Calculated properties

Within r2SCAN, La diffusing by the vacancy mechanism in Al₂Pt (Fm-3m) (substituting for Al, as a complex with a vacant Al site) (remark: this method missed its lab check; may not be converged with the cell's size) is found to have an activation energy for diffusion with a frozen-in vacancy concentration of -0.11 eV.

Within r2SCAN ΔSCF on r2SCAN+rVV10 geometries, an O atom (bonded to C, and to Ru of the surface; one of 3 alike) of intact adsorbed Co(CO)3(NO) on O(2×2)/Ru(0001) surface with hcp-site O at 1/4 ML coverage (adsorbate coverage of 0.99 per nm²) (remark: its lab check passed, but had no case like this) is found to have an O 1s core-level binding energy (CLBE, Fermi-level reference, aligned to one measured peak) of 530.97 eV.

an O vacancy near the interface of Al2O3 on In0.5Ga0.5As(110) (0.8 Å into the amorphous Al2O3 from interface 2, the lower (110) face of In0.5Ga0.5As against Al2O3, at a site bonded to 2 Al + 1 Ga, Fermi level at the VBM of In0.5Ga0.5As, against O2 molecules) was studied in HSE06 (remark: one site in one model; includes a wider rearrangement of the stack; not checked against measurements), where its E_f (q = 0) equals 5.74 eV and its E_f (q = -1) equals 6.41 eV.

Within r2SCAN+rVV10//rev-vdW-DF2, the surface reaction RuF₂_ads → RuF_ads + F_ads on RuAl(110), Al/Ru termination (remark: the same calculation in rev-vdW-DF2 missed its lab check; the slab's lower magnetic state isn't used) is found to have a reaction barrier measured from the adsorbed reactant of 0.67 eV.

a shorted Hf₀.₅Zr₀.₅O₂ FeCAP (Pca21 phase, (001) orientation) with RuAl(110) on both sides (8 cation planes thick, ordered alloy, CsCl-type RuAl strained to fit the film, abrupt single-domain model, polarization counted from cubic fluorite, with 1/2 H added for each outermost cation at its top interface, polarized away from the top interface, at the interface that the polarization points away from) was studied in r2SCAN+rVV10 (remark: not checked against measurements), where its surface density of contacts between the film's Hf and the electrode's Ru equals 6.3 per nm², its smallest interatomic separation between film-side Hf and electrode-side Ru equals 2.83 angstrom, its mean contact distance d(Hf_film–Ru_electrode) equals 3.32 angstrom, its surface density of contacts between the film's Zr and the electrode's Al equals 3.8 per nm², its smallest interatomic separation between film-side Zr and electrode-side Al equals 3.01 angstrom and its mean contact distance d(Zr_film–Al_electrode) equals 3.20 angstrom.

Within TASK on r2SCAN geometries, AlAs (F-43m) with Zn replacing 1.56% of the Al atoms (3.4×10²⁰ cm⁻³) (neutral dopants in a periodic supercell, undoped r2SCAN lattice parameters, without SOC) (remark: not checked against measurements) is found to have a Fermi level depth below the valence band maximum (undoped host, rigid-band approximation, same hole concentration) of 0.091 eV and a rigid-band density of states at the Fermi level of the undoped host at the same hole concentration of 5.6e+21 per eV per cm³.

Within r2SCAN, a substitutional C impurity paired with a substitutional Si impurity (C_Ge–Si_Ge) in Ge (at the measured lattice, charge 0, C3v symmetry, local vibrational mode: the 2nd highest of 4, 2-fold degenerate) is found to have a wave number within the harmonic approximation of 494 cm⁻¹, a vibrational wavenumber in the harmonic approximation using a cell with 64 sites and a single k point of 509 cm⁻¹, a harmonic frequency with ¹³C substituted for ¹²C at the defect C atom of 477 cm⁻¹ and a harmonic vibrational frequency with silicon-30 substituted for the defect's silicon-28 atom of 493 cm⁻¹.

Within rev-vdW-DF2//r2SCAN+rVV10, the removal of one surface atom as AlBr3(g) on partially Br-exchanged AlN(10-10) (4.3 OH per nm² replaced by Br), originally with one OH on each top Al and one H on each top N (A = 0.93 nm² per surface cell) (remark: not checked against measurements; an upper bound; the starting surface has a lower form) is found to have an energy of removal at the most favourable site found, using surface ligands where any are needed of 6.31 eV.

Within transition-state theory on RPBE with PBEsol's prefactor, a single Al adatom on Rh(110) (remark: the same calculation in r2SCAN+rVV10 missed its lab check on barriers) is found to have a hopping rate per path in the easiest direction at 25 °C of 1.7e+08 s⁻¹, a hopping rate per path in the easiest direction at 100 °C of 1.2e+09 s⁻¹, a hopping rate per path in the easiest direction at 250 °C of 1.2e+10 s⁻¹ and a hopping rate per path in the easiest direction at 400 °C of 4e+10 s⁻¹.

The reaction SiH(NMe2)3 → SiH(NMe2)2* + NMe2* (dissociative adsorption) on bare a-InGaZnO₄ (lateral cell size 1.16 nm²) was studied in transition-state theory on rev-vdW-DF2//r2SCAN+rVV10 (remark: r2SCAN+rVV10 missed its lab check on barriers; a higher saddle may lie on the way; one patch of a glass that a learned potential made), where its log10(k/s⁻¹) from the adsorbed state at 100 °C equals -2.8, its log10(k/s⁻¹) from the adsorbed state at 200 °C equals 0.4, its log10(k/s⁻¹) from the adsorbed state at 300 °C equals 2.6 and its log10(k/s⁻¹) from the adsorbed state at 400 °C equals 4.1.

A B-for-Mg substitution paired with a N-for-O substitution (B_Mg–N_O) in MgO (charge -1, spin 1/2, about Cs symmetry, nucleus: O with 5 Mg at 1.95 to 2.05 Å, 2.81 Å from the atom with the most spin) was studied in HSE06 (remark: this charge is never the stable one), where its isotropic ¹⁷O hyperfine constant A_iso equals -32.0 MHz, its ¹⁷O anisotropic hfi parameter (A∥ − a)/2 equals -4.26 MHz, its ¹⁷O quadrupolar coupling constant C_Q equals 1.71 MHz, its EFG asymmetry parameter η equals 0.19, its N↑ − N↓ in the atom's Voronoi cell equals 0.036 electrons and its s-orbital spin population in the atom's PAW sphere equals 0.004 electrons.

Within r2SCAN+rVV10, the etch step (*O)4Si + HCl(g) → (*O)3SiCl + *OH (HCl breaking the Si-O back bond) on dehydroxylated α-quartz SiO₂(0001) with siloxane bridges (1.44 nm² slab model) (remark: charges from the smooth valence density) is found to have a total QTAIM charge of the gas-derived atoms with the reaction products adsorbed of -0.06 e.